1. dipolar dissociation (DD) channel e⁻ + SiH2FCl → H⁻ + [SiHFCl]⁺ + e⁻ (gas phase): ωB97M-V//ωB97X-D3(BJ) (remark: not checked against measurements) thermochemical threshold energy at 0 K 11.16 eV
2. gas-phase ion-pair formation e⁻ + SiBr(OMe)3 → SiBr(OMe)2⁻ + OCH3⁺ (rearranged) + e⁻: B2GP-PLYP-D3(BJ)//ωB97X-D3(BJ) (remark: not checked against measurements) thermochemical threshold energy at 0 K 10.23 eV